K3GdF6 (P21/c) was studied in r2SCAN meta-GGA, where its site moments (Gd) equals 6.83 μB.
Within r2SCAN meta-GGA, LuCmN$_2$ (R$\bar{3}$m, No. 166) is found to have a site moments (Cm) of 6.46 μB and a site moments (N) of -0.07 μB.
CrTiSnO$_6$ (P4$_2$nm, No. 102) was studied in r2SCAN+U, where its site moments (Cr) equals 1.77 μB.
Within r2SCAN meta-GGA, Y3Sc3In2 (Pmmm) is found to have a site moments (In) of -0.08 μB.
Tl2NpI2Cl4 (C2/m) was studied in r2SCAN+rVV10, where its site moments (Np) equals 2.87 μB.
Within r2SCAN+rVV10, CuNa2Se4Sn (I-4) is found to have a site moments (Cu) of 0.37 μB and a site moments (Se) of 0.08 μB.
Within r2SCAN meta-GGA, Ca$_2$MgIr$_2$ (Immm, No. 71) is found to have a site moments (Ir) of 0.27 μB.
Within r2SCAN meta-GGA, CoRh$_5$Pt$_6$ (Immm, No. 71) is found to have a site moments (Co) of 2.31 μB.
Within r2SCAN meta-GGA, YV2Co10 (Immm) is found to have a site moments (Y) of -0.23 μB and a site moments (V) of -0.34 μB.
BaCu$_4$O$_4$ (P4/nbm, No. 125) was studied in r2SCAN+U, where its site moments (O) equals 0.15 μB.
Within r2SCAN meta-GGA, FePt$_4$ (I4/m, No. 87) is found to have a site moments (Fe) of 3.46 μB and a site moments (Pt) of 0.38 μB.
Mn$_5$VCl$_{12}$ (C2/m, No. 12) was studied in r2SCAN+U+rVV10, where its site moments (V) equals 2.49 μB.